Simulation summary

* SiSe (P2₁/c), H interstitial defect (Hᵢ): r2SCAN+rVV10, against HSE06's band edges donor ionization energy 0.73 eV, acceptor level above the VBM 0.30 eV, deepest defect level measured from the nearest band edge 0.30 eV, defect formation energy of interstitial hydrogen in the +1 charge state for E_F at the top of the valence band 1.43 eV
* Ca₁₃Pb₂Ti₁₅Tc₂O₄₈ (P1), (1̄11)-oriented surface: r²SCAN (remark: may be polar) γ_surf 1.21 J/m²
* hexagonal La₂O₃: HSE06 theoretical smallest direct gap 5.40 eV, density ρ 6.62 g cm⁻³, energy relative to competing phases 19 meV atom⁻¹ [measured: density 6.58 g/cm³; La2O3 (C-form, Ia-3): optical gap 5.6 eV (film, onset of strong absorption, UV absorption edge)]
* Tl₅GaS₄ (Pmmn): an optimally tuned hybrid (PBE-based) tuned amount of Fock exchange in the short range 22.3 %, mean-square spread of the Wannier orbital chosen for optimal tuning 5.80 Å²
* YCoGe2 (Cmcm), (110) surface, no spin: r²SCAN γ_surf 1.29 J/m²
* Ti₄C₃As (P6₃/mmc): r²SCAN volume 11.7 Å3/atom
* NiAlO(AsO₄) (P1̄): r2SCAN+U modulus of rigidity 84 GPa, modulus of elasticity 209 GPa
* rodolicoite (FePO₄): r²SCAN net magnetization 0.00 μB per atom
* NaPdIn₂ (Fm3̄m), (100)-oriented surface: r²SCAN γ_surf 0.16 J/m²
* Zr15WN16 (P-3m1): r²SCAN density ρ 7.72 g cm⁻³, cohesive energy 7.12 eV/atom, density of states at the Fermi level 0.21 per eV per atom
* Al₂Rh₄O₉ (P3̄c1), (0001)-oriented surface: r²SCAN γ_surf 1.60 J/m²
* Ti₄Pt₂B₉ (P3m1), (0001)-oriented surface: r²SCAN γ_surf 1.90 J/m²